Simulation summary

Q: What does SCAN+rVV10 give for a (11-20) slab of trigonal Cu2KNaTe2 (P-3m1) (6.6 Å film)?
A: The ionization potential is 4.52 eV.

Task: estimate the PBEsol result for CsK2Cl3 (Immm) (remark: doubtful).
Answer: hole effective mass (harmonic mean over directions) 1.365 m0

Q: What does TM give for a (110) slab of cubic AgBiSr (F-43m) (12.5 Å film)?
A: The ionization potential is 3.57 eV.

Q: What does HSE06 give for Se(Ge)⁰ (next to 1 S) in monoclinic Ge6SSeTe4 (Pm) (24-atom cell)?
A: The calculated maximum gap around the Fermi energy is 0.394 eV and the calculated occupied-unoccupied gap is 0.394 eV.

Task: estimate the SevenNet-0+D3(BJ) (machine-learned potential) result for monoclinic Al4GaInSe6 (Cm).
Answer: polycrystalline shear modulus in the Voigt-Reuss-Hill approximation 9.68 GPa, E_VRH 25.20 GPa, maximum phonon frequency at Γ (simulation cell) 400.6 cm⁻¹, ΔH_mix relative to GaAl2Se3 (C2/m) and InAl2Se3 (C2/m) -0.994 meV per atom and ν (Hill average) 0.302

Task: estimate the MGGAC result for a (100) slab of tetragonal ScSnTe (P4/nmm) (10.1 Å film).
Answer: WF 4.69 eV

Q: What does r2SCAN give for Sn2Ge5C (P1)?
A: The mean density of states in a window of roughly ±0.4 eV centred on EF is 0.061 states/eV per atom.

Q: What does HSE06 give for a neutral Si vacancy (site 1 of 8) in SnSi8C (Cm) (30-atom cell, from the pure elements) (remark: doubtful: it includes the strain energy of another functional's geometry)?
A: The E_form is 1.57 eV.

Task: estimate the HSEsol result for monoclinic Mo3Se7TeW (Pm).
Answer: calculated maximum gap around the Fermi energy 1.246 eV and calculated occupied-unoccupied gap 1.246 eV

Q: What does PBEsol give for As(N) (next to 5 Ta) in trigonal MoN6Ta5 (P31m) (1 in 18)?
A: The mean density of states in a window of roughly ±0.4 eV centred on EF is 0.316 states/eV per atom.

Task: estimate the PET-OMat-S (machine-learned potential) result for a (101) slab of tetragonal Mg4SbSn (P4/mmm) (7.8 Å film).
Answer: surface energy γ 0.38 J/m²

Q: What does PBEsol give for a (11-20) slab of hexagonal BeNaSb (P6_3/mmc) (8.3 Å film)?
A: The E_vac − E_CBM is 3.30 eV.

Q: What does MS-PBEl give for RuNi3SiGe (Pm)?
A: The mean density of states in a window of roughly ±0.4 eV centred on EF is 0.626 states/eV per atom.

Task: estimate the r2SCAN result for Vac(S)⁰ in orthorhombic SSeTeZn3 (Imm2) (30-atom cell, from the pure elements) (remark: doubtful: it includes the strain energy of another functional's geometry).
Answer: E_form 3.94 eV

Task: estimate the r2SCAN+rVV10 result for Pb(Ag) in rhombohedral AgAsNi2O6 (R3) (1 in 4).
Answer: energy of substitution -1.94 eV

Q: What does r2SCAN give for a neutral Te-on-Sb antisite (site 2 of 2) in Al5Sb3Te3 (Pmm2) (44-atom cell, from the pure elements) (remark: doubtful)?
A: The E_form is 0.84 eV.